Calculated properties

hexagonal nickel monoboride (NiB) (space group P63/mmc, #194), +3% (0001) biaxial strain, out-of-plane dimension fixed by GGA-PBEsol => density of states within about 0.2 eV of the Fermi level 0.579 states/eV per atom, mean Fermi velocity 3.683 10⁵ m/s, energy relative to the unstrained cell 23.05 meV/atom, mean in-plane stress, positive in tension 13.86 GPa